{"compound": "cubic zinc beryllium telluride ZnBe3Te4", "space_group": "No. 215", "system": "carriers: holes", "method": "a model fitted to full electron-phonon transport (PBEsol, on bands fitted to HSE06's, with spin-orbit coupling)", "maximum p-type power factor (direction-averaged, from a model fitted to full matrix elements) [μW/(cm K²)]": 18}
{"compound": "tetragonal BeSiSb2", "space_group": "No. 122", "method": "a model fitted to full electron-phonon transport (PBEsol, on bands fitted to HSE06's, with spin-orbit coupling)", "maximum p-type power factor (direction-averaged, from a model fitted to full matrix elements) [μW/(cm K²)]": 49, "optimal orientation-averaged n-type S²σ from a model fitted to full e-ph matrix elements [μW/(cm K²)]": 23}
{"compound": "RbTlHfSe3", "space_group": "P21/m", "method": "a model fitted to full electron-phonon transport (PBEsol, on bands fitted to HSE06's, with spin-orbit coupling)", "maximum p-type power factor (direction-averaged, from a model fitted to full matrix elements) [μW/(cm K²)]": 3.2}
{"compound": "defect chalcopyrite CdAl2Se4", "space_group": "I-4", "method": "a model fitted to full electron-phonon transport (PBEsol, on bands fitted to HSE06's, with spin-orbit coupling)", "maximum p-type power factor (direction-averaged, from a model fitted to full matrix elements) [μW/(cm K²)]": 6.8}
{"compound": "molybdenite (MoS2)", "space_group": "No. 194", "method": "a model fitted to full electron-phonon transport (PBEsol, on bands fitted to HSE06's)", "maximum p-type power factor (direction-averaged, from a model fitted to full matrix elements) [μW/(cm K²)]": 22}
{"compound": "tetragonal rubidium barium bromide Rb2BaBr4", "space_group": "No. 122", "method": "a model fitted to full electron-phonon transport (PBEsol, on bands fitted to HSE06's, with spin-orbit coupling)", "maximum p-type power factor (direction-averaged, from a model fitted to full matrix elements) [μW/(cm K²)]": 0.7}
{"compound": "rhombohedral indium aluminum oxide In3AlO6", "space_group": "No. 146", "system": "carriers: holes", "method": "a model fitted to full electron-phonon transport (PBEsol, on bands fitted to HSE06's, with spin-orbit coupling)", "maximum p-type power factor (direction-averaged, from a model fitted to full matrix elements) [μW/(cm K²)]": 18}
{"compound": "HgBeS2", "space_group": "I-42d", "method": "a model fitted to full electron-phonon transport (PBEsol, on bands fitted to HSE06's, with spin-orbit coupling)", "maximum p-type power factor (direction-averaged, from a model fitted to full matrix elements) [μW/(cm K²)]": 6.1}
{"compound": "monoclinic CdSiAsP", "space_group": "No. 9", "system": "carriers: holes", "method": "a model fitted to full electron-phonon transport (PBEsol, on bands fitted to HSE06's, with spin-orbit coupling)", "maximum p-type power factor (direction-averaged, from a model fitted to full matrix elements) [μW/(cm K²)]": 13}
{"compound": "ilmenite LiNbO3", "method": "a model fitted to full electron-phonon transport (PBEsol, on bands fitted to HSE06's)", "maximum p-type power factor (direction-averaged, from a model fitted to full matrix elements) [μW/(cm K²)]": 16}
{"compound": "rhombohedral CaGeF6", "space_group": "No. 148", "method": "a model fitted to full electron-phonon transport (PBEsol, on bands fitted to HSE06's, with spin-orbit coupling)", "maximum p-type power factor (direction-averaged, from a model fitted to full matrix elements) [μW/(cm K²)]": 0.5}
{"compound": "realgar (As4S4)", "method": "a model fitted to full electron-phonon transport (PBEsol, on bands fitted to HSE06's)", "maximum p-type power factor (direction-averaged, from a model fitted to full matrix elements) [μW/(cm K²)]": 6.8}